Simulation summary

According to ωB97M-V/C-PCM//B3LYP-D4, HF attack with H3O⁺ on the Ge-Ge bond of Ge(GeH3)3-GeH3 in aqueous solution (germanium cluster model) (explicit solvation +3 H2O, 1 M etchant, components pre-bound, dissociative mechanism) (remark: this method missed its lab check; ωB97M-V's barriers for Ge and SiGe are far above those from measured etch rates) has an overall free-energy barrier ΔG‡ (25 °C, largest climb from the reactants or any earlier minimum) of 206.0 kJ/mol and a log₁₀(k_TST/s⁻¹) per bond (25 °C, [preassociated etchant] = 1 M) of -23.3.
At the optB88-vdW//rev-vdW-DF2 level, SiH3Cl adsorbed on Si-terminated CoSi2(111) precovered with 3.4 (EtCp) per nm² (1.49 nm² cell) (remark: the same calculation in rev-vdW-DF2 missed its lab check on clean surfaces; the layer has a lower arrangement that the search missed) shows an adsorption energy ΔE_ads (exothermic negative) of -0.45 eV.
At the r2SCAN meta-GGA level, Si substituting for P at the P-core Lomer edge dislocation in gallium phosphide GaP (F-43m) (Burgers vector 1/2⟨110⟩, line along ⟨110⟩, glide plane (001), core structure: 5/7 ring, one defect per 15.4 Å of line) (remark: this method missed its lab check in Si; includes the potential of a charged line, which depends on the cell; the crystal between the cell's cores is strongly sheared) shows a defect–dislocation interaction energy at defect charge q = -1, with attraction counted as positive of 0.98 eV.
At the PBEsol on HSE06 geometries level, Al on Hf's site next to Ta on Hf's site in monoclinic HfO2 (P21/c) (charge -1, spin 1/2, about C1 symmetry, nucleus: O with 1 Ta at 2.03 Å and 2 Hf at 2.08 to 2.09 Å, 2.03 Å from the atom with the most spin) shows an a_iso(¹⁷O) of 3.64 MHz, an electron–nuclear dipolar coupling constant T for ¹⁷O (A∥ = A_iso + 2T) of -3.99 MHz, a ¹⁷O nuclear quadrupole coupling e²Qq/h of 2.31 MHz and a local spin population from Voronoi analysis of 0.048 electrons.